Computed values

We ran r2SCAN+U on Ba2CoIr3O12 [C2/m] and found that its volume is 13.4 Å³ per atom.

We ran r2SCAN on La3IrIn3Ge2 [P-62m] and found that its volume is 24.6 Å³ per atom.

When Pr5Sn3 [I4/mcm] is calculated with r2SCAN, the volume is 31.9 Å³ per atom.

We ran r2SCAN+rVV10 on TlIBr5 [P-1] and found that its volume is 38.9 Å³ per atom.